Simulation summary

| Formula | Case | Method | Remark | Result |
|---|---|---|---|---|
| gaseous IrOF4 | name: tetrafluorooxoiridium | ωB97M-V//ωB97X-D3(BJ) | - | E(cation, optimized) − E(cation, neutral geometry) -0.64 eV |
| a-InGaZnO4 | O atom (bonded to 1 In, 2 Ga and 1 Zn; 2.93 Å from the defect) at an O vacancy holding two H (charge +2; as one H on metal and a hydroxyl; the missing O was bonded to 2 Ga and 1 Zn; nearest metals Ga at 1.8 Å, Ga at 1.9 Å, Zn at 2.5 Å, Zn at 3.9 Å and Ga at 3.9 Å) | HSE06 on r2SCAN geometries | such values missed their lab check; a learned potential made the glass | ¹⁷O quadrupole coupling constant (C_Q) 3.17 MHz |
| gas-phase dissociation GaH2(OEt) → GaH(OEt) + H | - | B2GP-PLYP-D3(BJ)//ωB97X-D3(BJ) | not checked against measurements | dissociation energy at 0 K 3.30 eV |
| SiBr2 adsorbate on Mo(110) | - | rev-vdW-DF2 | this method missed its lab check on binding energies; some starts fell apart, so it may be short-lived | harmonic Gibbs free energy of adsorption at 10 Pa and 200 °C -1.99 eV; harmonic Gibbs free energy of adsorption at 10 Pa and 300 °C -1.74 eV; harmonic Gibbs free energy of adsorption at 10 Pa and 400 °C -1.49 eV |
| Si | complex formed by the Cr interstitial and a substitutional Al impurity, charge +1, spin 2, about Cs symmetry, nucleus: Si with 4 Si at 2.33 to 2.42 Å and 1 Cr at 2.53 Å, 2.53 Å from the atom with the most spin, mean of 2 alike | HSE06 hybrid DFT | - | Voronoi spin population of the atom 0.051 electrons; integrated s spin density inside the atomic PAW sphere -0.003 electrons; p-projected spin magnetization within the atom's PAW sphere 0.004 electrons; integrated d spin density inside the atomic PAW sphere 0.007 electrons |
| gas-phase dissociative ionization e⁻ + BMe(OH2) → B(OH2) + CH3⁺ + 2 e⁻ | - | PBE0-D3(BJ)//ωB97X-D3(BJ) | not checked against measurements | thermodynamic threshold (T = 0 K) 13.78 eV |
| rutile (TiO2) | Ga-on-Ti substitution, charge 0, spin 1/2, about C1 symmetry, nucleus: Ti with 6 O at 1.81 to 2.14 Å, 2.14 Å from the atom with the most spin | PBEsol on HSE06 geometries | - | A_iso(⁴⁷Ti) 1.84 MHz; anisotropic HFCC b(⁴⁷Ti) in A∥ = A_iso + 2b -0.12 MHz; quadrupole coupling constant eQV_zz/h for titanium-47 -21.2 MHz; Voronoi spin population of the atom -0.015 electrons |
| wurtzite ZnO with Li on 8.33% of the cation sites and Sc on 8.33% of the cation sites | stress-free, one quasi-random Zn40Li4Sc4O48 cell | HSE06 hybrid DFT | not checked against measurements | c-axis longitudinal speed of sound under open-circuit conditions 5.80 km/s |